We ran rev-vdW-DF2 on CH$_3$CH$_2$CHC* → CH$_3$CHCHC* + H* on Rh(211) and found that its C-H bond length in the transition state (breaking bond) is 1.40 Å, its ν‡ (magnitude of the imaginary frequency, fixed slab) is 590 cm-1, its net QTAIM charge on the adsorbate in the transition state is -0.31 e and its change in forward activation energy on including zero-point energy is -0.13 eV.